crystal, symmetry, system, method, result
MgV2S6, C2/m, +1.5% biaxial strain in the (001) plane, hybrid DFT (HSE06), "computed direct gap E_g,dir 1.550 eV"
Al2NP, R3m, -, HSE06+D3(BJ), "computed direct gap E_g,dir 0.332 eV; hole effective mass m_h* harmonically averaged over directions 0.356 m₀"
Na2Mg2PSb, P4mm, -, evGW0@PBEsol, "computed direct gap E_g,dir 1.699 eV"
YAlO2S, P4mm, on the lattice of BiAlO2S, BLYP, "computed direct gap E_g,dir 2.809 eV"
Cs2Cd2SnTe4, C2/m, -, DFT (PBEsol), "computed direct gap E_g,dir 1.239 eV"
TiSiO4, P2/c, -, DFT (LDA), "computed direct gap E_g,dir 2.646 eV"
RbMgTlF4, I4mm, "+2.4% biaxial strain in the (001) plane, other dimensions held", DFT (r2SCAN), "computed direct gap E_g,dir 4.819 eV"
Zn6S2TeSe3, P1, "+1.5% uniaxial strain along [001], other dimensions held", optB86b-vdW, "computed direct gap E_g,dir 1.206 eV"